At the AM05 level, TaMoRh3Co3 in P-6m2 shows a density of states within about 0.4 eV of the Fermi level of 0.925 states/eV per atom, a spin polarisation near the Fermi level of -4.94 % and a largest spin moment on one atom of 0.451 μB.

According to r2SCAN+D4, Cu3Ag3O2 in P1 (remark: doubtful: it includes the strain energy of another functional's geometry) has an energy of mixing from Ag3O and Cu3O in the P-31m structure of 28.95 meV/atom.

According to HSE06+D3, an ultrathin sheet of trigonal InGaSTe in P-3m1 (1L) has a cleavage energy of 0.20 J/m².

At the DFT-HSE06 level, a (110)-oriented surface of tetragonal Y5GaAl4 in P4/mmm (film thickness 7.5 Å) (remark: doubtful: it includes the strain energy of another functional's geometry) shows a surface energy of 1.21 J/m².

According to SevenNet-0 (machine-learned potential), Zr4AuAs in P4/mcc (remark: without LO-TO splitting) has a highest zone-center phonon of 241 cm⁻¹.

According to DFT-HSE06, a (100)-oriented surface of tetragonal AgCuSb in P4/nmm (film thickness 12.5 Å) has a work function of 4.74 eV.

At the r2SCAN+D3(BJ) level, monoclinic V3TeSe5 in Cm shows a density of 6.137 g/cm³, a mean distance to the nearest neighbour of 2.437 Å, a lattice constant a of 13.49 Å, a lattice constant b of 3.363 Å, a lattice constant c of 8.572 Å and a β of the conventional cell of 110.0 °.

At the DFT-r2SCAN level, the (10-10) surface of Ta4W2Mo3 in P-3m1 (7.8 Å film) shows a density of states within about 0.2 eV of the Fermi level of 0.867 states/eV per atom.

At the DFT-r2SCAN level, orthorhombic Ga5NAs4 in Imm2 shows a volume of 20.0 Å³ per atom.

At the TPSSh level, Sr4Ag4TeS3Br4 in I4mm shows a calculated band gap of 1.49 eV.

According to DFT-r2SCAN, a (010) film of Hf2TiIrO8 (about 10 Å thick ({110} on the underlying tetragonal axes)) has a density of states within about 0.2 eV of the Fermi level of 0.193 states/eV per atom, a spin polarisation near the Fermi level of -94.40 % and a largest spin moment on one atom of 0.861 μB.

At the r2SCAN+D3(BJ) level, a (100)-oriented surface of orthorhombic Mg3Zn2 in Immm (film thickness 4.4 Å) shows a surface energy of 1.03 J/m².